[optB88-vdW//r2SCAN+rVV10] amorphous Al2O3 surface bearing 7.2 OH groups per nm², H2O adsorbed on a full inhibitor layer of acetylacetone (enol) (bound by Hacac + OH* → C5H7O2* + H2O; 3.6 per nm²), 1.11 nm² supercell (remark: r2SCAN+rVV10 missed its lab check on layers' densities and losses; one patch of a glass that a learned potential made; the slab has a lower form): adsorption energy for molecular (undissociated) adsorption, negative if favorable = -0.89 eV
[RPBE//rev-vdW-DF2] reaction cyclo[CH(SiCl2)CHCHCHCH]* → (Cp)* + SiCl2* on Si-terminated ZrSi2(021) (axes c < a < b): reaction barrier measured from the adsorbed reactant = 0.39 eV
[r2SCAN on r2SCAN+rVV10 geometries] trimethylsilylated α-cristobalite SiO2(101) (2.4 OSiMe3/nm², 2.4 OH/nm²), O atom (bonded to O and Si of the surface; accepting an H bond from O) of adsorbed atomic O, surface coverage 0.61 nm⁻² (remark: one of several forms of this termination; at best metastable, as a reacted form is lower; a bond of the surface opens): initial-state Bader charge of O (no core hole) = -0.82 e
[PBE0-D3(BJ)] gas-phase reaction AlHMe2 → AlHMe + Me (remark: not checked against measurements): bond-breaking enthalpy at 298 K = 331.8 kJ/mol, reaction entropy at 298 K and 1 bar = 149 J/(mol K)
[scalar-relativistic Hartree-Fock] aluminum–cesium neutral-atom pair in isolation, ΔE = E_pair − ΣE_atom, lowest electronic state identified (remark: not checked against measurements): interaction energy at a separation of 1.2 Å = 74.04 eV, interaction energy at a separation of 1.3 Å = 53.94 eV, interaction energy at a separation of 1.4 Å = 39.16 eV, interaction energy at a separation of 1.5 Å = 28.36 eV, interaction energy at a separation of 1.6 Å = 20.56 eV, interaction energy at a separation of 1.8 Å = 10.98 eV
[ωB97M-V//ωB97X-D3(BJ)] gas-phase dissociative electron attachment e⁻ + CuF(dmap) → Cu(dmap)⁻ + F, dmap: 1-dimethylamino-2-propoxo (remark: not checked against measurements): thermochemical reaction threshold ΔE(0 K) = 4.11 eV
[r2SCAN on HSE06 geometries] diamond cubic Si (Fd-3m), vacancy of Si next to interstitial H, charge -1, spin 1, about C3v symmetry, nucleus: Si with 3 Si at 2.34 to 2.37 Å, with the most spin, mean of 3 alike (remark: the ground state is unsure): local spin population from Voronoi analysis = 0.351 electrons
[HSE06 on r2SCAN geometries] amorphous In-Ga-Zn oxide (In:Ga:Zn = 1:3:6), Ga atom (bonded to 4 O; 2.92 Å from the defect) at an O vacancy holding one H (charge +1; as H on metal; the missing O was bonded to 1 In, 2 Ga and 1 Zn; nearest metals Ga at 1.8 Å, Zn at 1.9 Å, In at 2.6 Å, Ga at 2.9 Å and Ga at 3.3 Å) (remark: such values missed their lab check; a learned potential made the glass; includes a lasting rearrangement of the glass): ⁷¹Ga QCC (C_Q) = 20.9 MHz
[r2SCAN+rVV10] tetragonal (P42/nmc) ZrO2 with Gd on 6.25% of the cation sites, Ga on 6.25% of the cation sites and compensating vacancies on 3.12% of the O sites, stress-free, one quasi-random Zr28Gd2Ga2O62 cell (remark: not checked against measurements): pseudocubic short-axis length = 5.093 Å, intermediate pseudocubic lattice parameter = 5.134 Å, max(apc, bpc, cpc) = 5.135 Å
[CCSD(T)//PBE0-D3(BJ)] the gas-phase reaction SiH3F → SiHF + H2 (remark: not checked against measurements): reaction enthalpy at 298 K = 202.5 kJ/mol
[RPBE] a 5-atom In cluster on Ta(110), lowest form found, unreacted with the surface (remark: the same calculation in r2SCAN+rVV10 missed its lab check): cluster binding energy per atom vs. separated adatoms on the surface (positive = bound) = 0.16 eV, detachment energy of one atom to an isolated adatom = 0.28 eV, binding energy per atom relative to free atoms (positive = bound) = 2.57 eV, splitting energy into 3-atom + 2-atom adsorbed clusters = 0.33 eV
[r2SCAN with HSE06 band edges] diamond-cubic Ge, interstitial H (H_i) (remark: an unsure finite-size correction; spin-orbit coupling matters here, and is left out; this method missed its lab check): E(+/-) - E_VBM = 0.42 eV, E_CBM - E(+/-) = 0.34 eV
[B2GP-PLYP-D3(BJ)//ωB97X-D3(BJ)] the gas-phase dissociation ZrCl3(NMe2) → ZrCl2(NMe2) + Cl (remark: not checked against measurements): BDE(0 K) = 5.06 eV
[DFT-r2SCAN] chlorine at the Σ13 (510)[001] symmetric tilt boundary of body-centered cubic Mo, most stable solute configuration, Γ = 1/0.76 atoms/nm²: shortest Cl-Mo distance from the solute = 2.33 Å, q_Bader of the Cl solute = -0.80 e, Voronoi atomic volume of segregated Cl = 17.4 Å^3
[PBE0-D3(BJ)/SMD//B3LYP-D4] F⁻-induced Sn–O bond scission in the SnO2 model cluster Sn(OH)3-OSn(OH)3 in water, explicit solvation by 4 further H2O, 1 mol dm⁻³ etchant, mechanism in which the metal first coordinates the new ligand (remark: this method missed its lab check; includes the metal's uptake of water; the metal may hold too few waters; forms with a further bridge, which can be much lower, were left out): Gibbs free energy of the product complex relative to the separated reactants at 25 °C = -68.4 kJ/mol
[r2SCAN+rVV10//rev-vdW-DF2] formation of 2 O* from O2* on Ru(0001) carrying 1.9 EtCp groups/nm², surface cell area 1.59 nm² (remark: the same calculation in rev-vdW-DF2 missed its lab check on clean surfaces' barriers; any barrier to entering the layer is left out; no saddle, as the path falls straight to the products): E_max(proposed path) − E(gas-phase reactant) = -2.52 eV